According to r2SCAN+rVV10, a surface Ru atom (bonded to O and 9 Ru, and to C of the adsorbate; 1.1 Å below the adsorbate-free surface's top heavy atom) beside intact adsorbed hexafluoroacetylacetone (enol) on Ru(0001), with a quarter layer of O in hcp hollows (2×2) (coverage 0.99 per nm²) has a Ru–O bond length of 2.05 Å, a Ru-Ru bond length (min) of 2.61 Å, a largest bonded Ru–Ru distance of 2.83 Å and a substrate–adsorbate bond distance d(Ru–C) of 2.11 Å.